- hydroxylated anatase TiO2(001), with 4.7 terminal OH per nm², etch step HBr(g) → Br (on 1 Ti) + H (on 1 O) (HBr splitting its H-Br bond, starting over Ti and O), 1.28 nm² cell: transition-state theory on rev-vdW-DF2//r2SCAN+rVV10 (remark: not checked against measurements) log10 of the rate of passing over the activation barrier in s⁻¹ per available site, gas reactant at 1 Torr, 25 °C 3.8, log10 of the rate of passing over the activation barrier in s⁻¹ per available site, gas reactant at 1 Torr, 250 °C 3.3, log10 of the rate of passing over the activation barrier in s⁻¹ per available site, gas reactant at 1 Torr, 600 °C 3.3, log10 k (k in s⁻¹) at 25 °C, starting from the adsorbed state 10.1, log10 k (k in s⁻¹) at 250 °C, starting from the adsorbed state 10.9
- Ta(NMe2)5 adsorbed on amorphous Si3N4 with 4.3 NH2 and 4.3 NH per nm², intact molecule, surface coverage 0.86 nm^-2: ωB97M-V//r2SCAN+rVV10 (remark: not checked against measurements; one small patch, and a learned potential made the glass; the surface is metastable, as it has a lower form) electronic adsorption energy ΔE_ads, exothermic negative -1.21 eV
- bromellite (BeO), Cr substituting for Be: DD-RSH-CAM (remark: this charge state isn't settled) Cr–O nearest-neighbour bond length for charge 0 1.94 Å, displacement of Cr from the lattice site in charge state 0 0.16 Å, Cr–O nearest-neighbour bond length for charge -1 2.00 Å, displacement of Cr from the lattice site in charge state -1 0.05 Å, Cr–O nearest-neighbour bond length for charge -2 1.97 Å, displacement of Cr from the lattice site in charge state -2 0.11 Å
- W2Cl10 as a crystalline solid, hypothetical molecular solid isotypic with the molybdenum analogue, P-1, Z(primitive) = 1: rev-vdW-DF2 (remark: the crystal's electronic state is unsure) average W-Cl bond distance 2.355 Å, shortest intermolecular Cl···Cl distance 3.46 Å, shortest W···Cl contact between neighbouring molecules 4.27 Å